Computed values

We ran r2SCAN0+SOC on Sr2ZrO4 (Pbam, #55) and found that its calculated bandgap energy is 6.16 eV.
When Rb2K2SeS (Pmn21, #31) (under biaxial strain of +0.5% in the (010) plane) is calculated with DFT-HSE06, the calculated bandgap energy is 3.05 eV.
We ran DFT-PBEsol on Hf3SnO8 (I-42m, #121) and found that its calculated bandgap energy is 3.67 eV.
When Rh2CuAl3 (P3m1, #156) is calculated with DFT-HSE06, the calculated bandgap energy is 0.00 eV.